Computed values

r2SCAN on r2SCAN+rVV10 geometries gives a Cl atom (bonded to Nb; Cl-Nb 2.32 Å; one of 3 alike) of intact adsorbed NbCl5 on a-HfO<sub>2</sub> (6.7 OH/nm²) (surface coverage 0.84 nm⁻²) (remark: one small patch, and a learned potential made the glass; a bond of the surface opens) a Bader charge of Cl (ground state) of -0.52 e, a Bader charge of Cl (with the core hole, counting its charge) of 0.10 e, an adsorbate's gain of Bader electrons with the core hole (which overstates the charge transfer) of 0.22 and a range of the initial-state Cl 2p3/2 shifts over the like atoms (highest less lowest) of 0.22 eV.
r2SCAN on r2SCAN+rVV10 geometries predicts that a Cl atom (in ClMoO2; bonded to Mo) of the adsorbed product of the step Ge-H* + MoO2Cl2 → Ge-MoO2Cl* + HCl on H-capped Ge(111) with H bonded 1:1 to the top-layer Ge atoms (surface coverage 0.80 nm⁻²) (remark: the product may have lower forms; less sure, as electrons probably drifted into a level that the hole pulls down) has a Bader charge of Cl (with the core hole, counting its charge) of 0.10 e and an adsorbate's gain of Bader electrons with the core hole (which overstates the charge transfer) of 0.42.
r2SCAN on r2SCAN+rVV10 geometries predicts that a Cl atom (in Cl3Ti; bonded to Ti) of the adsorbed product of the step O-H* + TiCl4 → O-TiCl3* + HCl on (0001)-oriented hexagonal La<sub>2</sub>O<sub>3</sub> with a hydroxylated surface carrying 10.0 OH sites per nm² (surface coverage 0.83 nm⁻²) (remark: one of several forms of this termination; the surface is metastable, as it has a lower form; the product may have lower forms) has a Bader charge of Cl (ground state) of -0.69 e.
r2SCAN on r2SCAN+rVV10 geometries predicts that a Cl atom (bonded to Zr; one of 4 alike) of intact adsorbed ZrCl4 on OH/H-terminated AlN(10-10) (one OH on each top-layer Al, one H on each top-layer N) (surface coverage 1.08 nm⁻²) (remark: the surface is metastable, as it has a lower form) has a Bader charge of Cl (ground state) of -0.61 e, a Bader charge of Cl (with the core hole, counting its charge) of 0.09 e, an adsorbate's gain of Bader electrons with the core hole (which overstates the charge transfer) of 0.13 and a range of the initial-state Cl 2p3/2 shifts over the like atoms (highest less lowest) of 0.10 eV.